Calculated properties

Task: estimate the DFT-r2SCAN result for an O atom (neighbours Zn at 2.06 Å (which has 3 O), In at 2.13 Å (5 O), In at 2.15 Å (6 O), In at 2.19 Å (5 O); 3.25 Å from the defect) at interstitial H (charge -1; as H on metal; nearest metals Zn at 1.6 Å, Zn at 1.7 Å, In at 3.3 Å, Zn at 3.4 Å and Zn at 3.4 Å) in low-density a-InGaZnO4 (ρ = 5.24 g/cm³) (remark: not checked against measurements; a learned potential made the glass; usually not the lowest form at this charge; without the cell's charged background, about 0.2 eV higher per unit of positive charge; with the core hole its sign may differ).
Answer: initial-state O 1s binding-energy shift (relative to its element's mean in the defect-free film) -0.33 eV and initial-state O 1s binding-energy shift (relative to the same atom without the defect) 0.41 eV